Calculated properties

SnGe₂(100) surface in Imma, hydrogen-terminated film, 8.4 Å thick by optB88-vdW (remark: doubtful: it includes the strain energy of another functional's geometry) → surface energy relative to the bulk and H2 molecules 0.443 J/m²
ordered SnS₀.₅Se₁.₅ in P3m1, Va_S (q = 0) center (site 1 of 2), 36 atoms per supercell, pure elements as reference by rVV10 → formation energy 1.04 eV